DFT results

At the PBEsol on HSE06 geometries level, F on C's site next to a vacancy of Si in 4H-SiC (space group P63mc) (4H polytype, charge -2, spin 1/2, on the hexagonal site of Si and the quasi-cubic site of C, about C1 symmetry, nucleus: Si with 4 C at 1.83 to 1.91 Å, 1.83 Å from the atom with the most spin) shows a net spin on the atom (in its Voronoi cell) of 0.009 electrons.